Computed values

r2SCAN gives AlBAs2 (space group P-4m2) an a-axis lattice constant of 3.662 Å, a unit-cell parameter c of 10.76 Å, a mass density of 4.317 g/cc, an average distance from each atom to its closest neighbor of 2.245 Å, a smallest first-neighbour distance of arsenic of 2.162 Å and a d_max from As to its first coordination shell of 2.402 Å.

r2SCAN predicts that LaScPt2Zn (space group #119) (-3% biaxial strain in the (001) plane) has an a-axis lattice constant of 3.970 Å, a unit-cell parameter c of 12.86 Å, a mass density of 10.48 g/cc, an average distance from each atom to its closest neighbor of 2.773 Å, a smallest first-neighbour distance of zinc of 2.681 Å and a d_max from Zn to its first coordination shell of 2.807 Å.

r2SCAN predicts that Li2AgPS4 (space group #121) has an a-axis lattice constant of 5.593 Å, a unit-cell parameter c of 10.18 Å, a mass density of 2.932 g/cc, an average distance from each atom to its closest neighbor of 2.210 Å and a ⟨dNN⟩ for S of 2.055 Å.

r2SCAN gives B3P2Sb (space group #156) an a-axis lattice constant of 3.386 Å, a unit-cell parameter c of 16.62 Å, a mass density of 4.349 g/cc and an average distance from each atom to its closest neighbor of 2.011 Å.